compound, symmetry, case, method, remark, result
ScHgRbF6, "P312, no. 149", -, HSE06, without LO-TO splitting, top optical phonon 479 cm⁻¹
Rb2SeCl6, "Fm-3m, no. 225", -, PBEsol, -, energy of formation -1.23 eV per atom
NiFe2Mn, "I4/mmm, no. 139", -, PBEsol, doubtful; without LO-TO splitting, top optical phonon 279 cm⁻¹
Mn2FeZn, F-43m, -, PBEsol, -, spin polarisation near the Fermi level 39.16 %
SnMnNa2S4, "I-4, no. 82", -, HSE06, -, volume 26.0 Å³ per atom
AuCa2O2Br, "R-3m, no. 166", -, BEEF-vdW, doubtful, hole mass (harmonic mean over directions) 7.842 m_e
In2Mg6La, "P4/mmm, no. 123", lattice parameters set to SrMg6In2 values, PBEsol+SOC, -, density of states within about 0.2 eV of the Fermi level 0.462 states/eV per atom
Ni2MgCa2, "Immm, no. 71", -, PET-OMat-S (machine-learned potential), without LO-TO splitting, top optical phonon 255 cm⁻¹
Al5ScN6, "P31m, no. 157", -, LDA, -, volume 10.8 Å³ per atom
Zn3Hg2MgTe6, "P3m1, no. 156", -3.6% strain applied along the [0001] axis, PET-OMAD-S+D3(BJ) (machine-learned potential), -, volume 29.4 Å³ per atom
CdLaSi, "Cmcm, no. 63", -, PBEsol, -, volume 24.1 Å³ per atom
SnSTe, "C2/m, no. 12", +1.6% isotropic strain within the (100) plane, SCAN+rVV10, -, theoretical band gap 0.00 eV
AlAuV4C2, "P-6m2, no. 187", -, HSE06, -, theoretical band gap 0.00 eV
BaCaOS, P63mc, -, PBEsol, without LO-TO splitting, top optical phonon 541 cm⁻¹
TaRu2Cu, I-4m2, -, PBEsol, doubtful, resistivity at 300 K 95.2 μΩ cm
MnTi4, "I4/m, no. 87", -, AM05, doubtful: it includes the strain energy of another functional's geometry, energy of formation -0.13 eV per atom
Mo6RuAl, Pm-3, -, PET-MAD-S 1.6 (machine-learned potential), -, lowest optical phonon at the zone centre (negative if imaginary) 121.6 cm⁻¹
AgCd, "P4/nmm, no. 129", -, WC, -, density of states within about 0.2 eV of the Fermi level 0.260 states/eV per atom; mean Fermi velocity 12.62 10⁵ m/s
WTiHfN3, "I4mm, no. 107", -, HSE06, doubtful: it includes the strain energy of another functional's geometry, energy of formation -1.12 eV per atom
Cu2Pt3Ca, "P6/mmm, no. 191", -, LDA, doubtful, density of states within about 0.2 eV of the Fermi level 0.503 states/eV per atom
PbS2, P42/mnm, -, LDA, without LO-TO splitting, top optical phonon 304 cm⁻¹
Al2Se2ClBr, "Cm, no. 8", -, AFQMC, -, cohesive energy 3.793 eV/atom
InCaO6I, "P312, no. 149", -, PBEsol, -, theoretical band gap 2.21 eV
Mg2CdHgZnSe5, Cm, -, r2SCAN, without LO-TO splitting, top optical phonon 299 cm⁻¹